Task: estimate the PBEsol+SOC result for moncheite (platinum ditelluride) (-2.4% biaxial strain in the (0001) plane) (remark: doubtful: it relaxed to a cell whose proportions differ from the given one's by over 8%).
Answer: lowest zone-center optical phonon frequency (negative if imaginary) 110.5 1/cm

Q: What does CHGNet 0.3.0 (machine-learned potential) give for Cu2HgSiS4 in Pc (+1.5% shear strain between [001] and [010])?
A: The lowest zone-center optical phonon frequency (negative if imaginary) is 23.33 1/cm.

Task: estimate the BEEF-vdW result for Hg3Zn2Te5 in I-4m2 (-1.2% uniaxial strain along [001]) (remark: doubtful: the result may have an error that comes from the set-up or the analysis).
Answer: lowest zone-center optical phonon frequency (negative if imaginary) -60.66 1/cm

Task: estimate the PET-OMAD-S+D3(BJ) (machine-learned potential) result for hexagonal WMo3Se8 in P-6m2, no. 187 (-0.75% uniaxial strain along [11-20]).
Answer: lowest zone-center optical phonon frequency (negative if imaginary) 21.56 1/cm

Q: What does GGA-PBEsol give for TiWAl in I4mm?
A: The lowest zone-center optical phonon frequency (negative if imaginary) is 200.4 1/cm.

Task: estimate the WC result for HfPdZn2 in F-43m.
Answer: lowest zone-center optical phonon frequency (negative if imaginary) 143.2 1/cm

Task: estimate the GGA-PBEsol result for hexagonal YAu2Zn3 in P6/mmm, no. 191.
Answer: lowest zone-center optical phonon frequency (negative if imaginary) 42.28 1/cm, phonon-limited basal-plane resistivity at 300 K 47.97 μΩ·cm, 300 K lattice-scattering resistivity along c 18.02 μΩ·cm, λ 0.761 and 300 K electron mean free path 6.579 nm

Q: What does GGA-PBEsol give for cubic ZrRu2Sn in Fm-3m, no. 225 (+1% biaxial strain in the (001) plane, other dimensions held)?
A: The lowest zone-center optical phonon frequency (negative if imaginary) is 179.2 1/cm.

Q: What does r²SCAN give for cubic Si4C3Ge in P-43m, no. 215 (remark: metallic, and in good metals electrons carry most of the heat; the lattice part leaves out scattering by electrons, so may be too high)?
A: The lowest zone-center optical phonon frequency (negative if imaginary) is 215.7 1/cm, the lattice thermal conductivity (κxx + κyy + κzz)/3 at 300 K is 68.20 W m-1 K-1 and the isotopically pure lattice thermal conductivity κ_pure at 300 K, averaged over x, y and z is 79.80 W m-1 K-1.

Task: estimate the r²SCAN result for indium vanadate-V (+1.5% biaxial strain in the (001) plane).
Answer: lowest zone-center optical phonon frequency (negative if imaginary) 91.51 1/cm, mean high-frequency relative permittivity 6.100 and static refractive index n(0) averaged over directions 2.470

Q: What does PET-OMat-S (machine-learned potential) give for rhombohedral In5N2AsSb2 in R3m, no. 160?
A: The lowest zone-center optical phonon frequency (negative if imaginary) is 18.96 1/cm.

Q: What does r²SCAN give for Mg3Sc2Rh in P4/mmm?
A: The lowest zone-center optical phonon frequency (negative if imaginary) is 92.97 1/cm.

Task: estimate the r²SCAN+D4 result for orthorhombic Zn4S3Se in Pmm2, no. 25.
Answer: lowest zone-center optical phonon frequency (negative if imaginary) 69.31 1/cm, mean high-frequency relative permittivity 5.674 and static refractive index n(0) averaged over directions 2.382

Task: estimate the DFT-LDA result for monoclinic bismuth bromide (BiBr3) in C2/m, no. 12.
Answer: lowest zone-center optical phonon frequency (negative if imaginary) 24.53 1/cm

Q: What does MACE-MPA-0 (machine-learned potential) give for tetragonal Na2NiSnTe4 in I-4, no. 82?
A: The lowest zone-center optical phonon frequency (negative if imaginary) is -44.52 1/cm.

Q: What does GGA-PBEsol give for tetragonal Mg2ScPd3 in P4/mmm, no. 123 (+1.5% uniaxial strain along [110])?
A: The lowest zone-center optical phonon frequency (negative if imaginary) is 90.79 1/cm.

Q: What does PET-MAD-S 1.6 (machine-learned potential) give for rhombohedral Al4Sb3As in R-3m, no. 166 (at 1.5 GPa)?
A: The lowest zone-center optical phonon frequency (negative if imaginary) is 57.53 1/cm.

Task: estimate the MEAM (force field) result for L12 MnNi3 in Pm-3m (+1% uniaxial strain along [110]).
Answer: lowest zone-center optical phonon frequency (negative if imaginary) 207.4 1/cm

Task: estimate the GGA-PBEsol result for tetragonal CaCuPtSi2 in I-4m2, no. 119 (+2.4% biaxial strain in the (001) plane).
Answer: lowest zone-center optical phonon frequency (negative if imaginary) 71.41 1/cm

Task: estimate the BEEF-vdW result for tetragonal Nb2MoZn in P4/mmm, no. 123 (-2.25% uniaxial strain along [110], other dimensions held).
Answer: lowest zone-center optical phonon frequency (negative if imaginary) 134.5 1/cm

Task: estimate the r²SCAN result for Ga5As4Sb in I-4m2.
Answer: lowest zone-center optical phonon frequency (negative if imaginary) 53.80 1/cm, lattice thermal conductivity (κxx + κyy + κzz)/3 at 300 K 24.09 W m-1 K-1, phonon thermal conductivity κph in the plane normal to c at 300 K 27.55 W m-1 K-1 and isotopically pure lattice thermal conductivity κ_pure at 300 K, averaged over x, y and z 24.60 W m-1 K-1

Task: estimate the r²SCAN result for Al4GaN5 in R-3m.
Answer: lowest zone-center optical phonon frequency (negative if imaginary) 138.6 1/cm and phonon thermal conductivity κph in the plane normal to c at 300 K 26.54 W m-1 K-1

Task: estimate the HSEsol result for VGeP in I4mm.
Answer: lowest zone-center optical phonon frequency (negative if imaginary) 199.8 1/cm

Q: What does GGA-PBEsol give for BaCdS2 in R-3m?
A: The lowest zone-center optical phonon frequency (negative if imaginary) is 57.74 1/cm, the mean high-frequency relative permittivity is 4.005, the static refractive index n(0) averaged over directions is 2.001 and the linear birefringence (e-ray index minus o-ray index) is 0.370.